DFT results

| formula | symmetry | system | theory | result |
|---|---|---|---|---|
| Ba-Ni-Ga compound BaNi4Ga6 | P-6m2 | neutral gallium-site vacancy (VGa) (11-fold site), 33-atom supercell | r2SCAN+rVV10 | electronic DOS in a window of about ±0.4 eV centered on the Fermi energy 0.450 states/eV per atom |
| Nb2W8Mo | C2/m | (001) surface, 6.8 Å film | PBEsol | vacuum work function 4.0 eV |
| geikielite (magnesium titanate) | R-3 | hafnium at the magnesium position (HfMg), substitution level 1/8 | r2SCAN | unit-cell edge length a 5.086 Å; cell length c 13.93 Å; average distance from the dopant site to its 6 nearest neighbors 2.073 Å; ΔV/V (per-atom volumes) 1.739 % |
| Ce-Ni-Sn compound Ce2Ni2Sn | Immm | (010) facet, 5.8 Å thick film | r2SCAN | calculated energy gap 0.0 eV |